DFT results

According to PBEsol+DMFT, orthorhombic Ni5Ag3 (Fmmm, #69) (-3.6% uniaxial deformation along [100], cell otherwise fixed) has a maximum dynamically screened moment of a d shell in the paramagnetic state of 0.420 Bohr magnetons, a largest instantaneous d-electron local moment of 1.018 Bohr magnetons and a QP mass enhancement of 2.829.